First-principles data

crystal	symmetry	functional	reflectance (450 nm) [%]	reflectance (550 nm) [%]	reflectance (633 nm) [%]	reflectance (650 nm) [%]
ZrCu₂Al₅	I4/mmm, #139	DFT (r2SCAN)	54	56	55	55